{"formula": "MgGaAlO4", "sg": "P4122", "case": "point defect V_O", "xc": "r²SCAN, against HSE06's band edges", "O vacancy's donor level below the conduction-band bottom [eV]": 2.49, "defect's deepest level, from the nearer band edge [eV]": 2.74}
{"formula": "pretulite (scandium(III) phosphate)", "case": "point defect V_O", "xc": "r²SCAN, against HSE06's band edges", "O vacancy's donor level below the conduction-band bottom [eV]": 3.92, "defect's deepest level, from the nearer band edge [eV]": 2.78}